Computed values

a slab of Si(111) (surface site fractions ⅔ H and ⅓ Cl, lattice strain +1.5%) was studied in our DFT code (LDA), where its E_graft equals -0.241 eV per site, its depth of the valence band maximum below the vacuum level equals 5.21 eV and its electron affinity equals 4.83 eV.
Within PBEsol, Si(111) terminated with 2/3 CN and 1/3 I is found to have an E_graft of -0.226 eV per site.
⅔ CN + ⅓ P on the C face of 3C-SiC(111) at −2.5% strain was studied in PBEsol, where its E_graft equals 0.391 eV per site.
diamond C(111) (θ_H = ⅔ ML, θ_F = ⅓ ML) under an applied strain of −1% was studied in PBEsol, where its E_graft equals 0.270 eV per site.
C-terminated 3C-SiC(111) with 1/3 ML each of CN, F and P was studied in PBEsol, where its E_graft equals 0.550 eV per site.
H/SH-functionalized Si(111) (H:SH = 2:1, ε = +3%) was studied in our DFT code (LDA), where its E_graft equals -0.155 eV per site, its depth of the valence band maximum below the vacuum level equals 4.85 eV and its electron affinity equals 4.57 eV.
Within our DFT code (LDA), CF3 bound to the (111) surface of germanium is found to have an E_graft of 0.769 eV per site and a depth of the valence band maximum below the vacuum level of 5.79 eV.
Within our DFT code (LDA), the 1:1:1 F/N/OH-terminated Ge(111) surface (ε = +1%) is found to have an E_graft of 1.03 eV per site, a depth of the valence band maximum below the vacuum level of 5.54 eV and an electron affinity of 5.54 eV.
a 2:1 mixed CH3/CCH monolayer on +1.2% strained Ge(111) was studied in our DFT code (LDA), where its E_graft equals 0.229 eV per site and its depth of the valence band maximum below the vacuum level equals 3.65 eV.
Br-terminated Si-face 3C-SiC(111) under −1.3% strain was studied in PBEsol, where its E_graft equals 0.259 eV per site.
⅓ H + ⅓ I + ⅓ SiH3 on Si(111) at +0.5% strain was studied in VASP (PBE), where its E_graft equals -0.219 eV per site, its depth of the valence band maximum below the vacuum level equals 4.83 eV and its electron affinity equals 4.29 eV.
Within PBEsol, H/CH3-functionalized 3C-SiC(111) (C face, H:CH3 = 2:1, ε = −1%) is found to have an E_graft of 0.296 eV per site.
a 2:1 mixed CN/CF3 monolayer on −2% strained Si(111) was studied in PBEsol, where its E_graft equals 0.379 eV per site.
Within PBEsol, germanium (111) functionalized with a 2:1 mixed monolayer of arsenic and CN is found to have an E_graft of 0.0734 eV per site.
Within our DFT code (LDA), (⅓ ML Br + ⅓ ML F + ⅓ ML N)/Ge(111) at strain ε = −2% is found to have an E_graft of 0.623 eV per site, a depth of the valence band maximum below the vacuum level of 5.76 eV and an electron affinity of 5.76 eV.
Within VASP (PBE), +2% strained diamond (111) with a mixed 2:1 H/OH termination is found to have an E_graft of 0.335 eV per site, a depth of the valence band maximum below the vacuum level of 3.99 eV and an electron affinity of -0.0195 eV.
⅔ CN + ⅓ I on the Si face of 3C-SiC(111) was studied in PBEsol, where its E_graft equals 0.325 eV per site.
Within PBEsol, Br-terminated Si-face 3C-SiC(111) under −2.05% strain is found to have an E_graft of 0.334 eV per site.
H/OH-functionalized 3C-SiC(111) (Si face, H:OH = 2:1, ε = +2%) was studied in our DFT code (LDA), where its E_graft equals -0.293 eV per site.
Within our DFT code (LDA), +2.5%-strained Si(111) with a 1:1:1 mixed CH3/Cl/H termination is found to have an E_graft of -0.181 eV per site, a depth of the valence band maximum below the vacuum level of 4.80 eV and an electron affinity of 4.50 eV.
Within PBEsol, ⅓ H + ⅓ N + ⅓ OH on the C face of 3C-SiC(111) at −0.5% strain is found to have an E_graft of 0.0655 eV per site.
a 2:1 mixed CH3/SiH3 monolayer on +0.5% strained Ge(111) was studied in PBEsol, where its E_graft equals 0.265 eV per site.
H/SH-functionalized Ge(111) (H:SH = 2:1, ε = −2%) was studied in PBEsol, where its E_graft equals -0.116 eV per site.
1:1:1 CN/H/SiH3-terminated 3C-SiC(111) (C face, ε = +2.2%) was studied in PBEsol, where its E_graft equals 0.140 eV per site.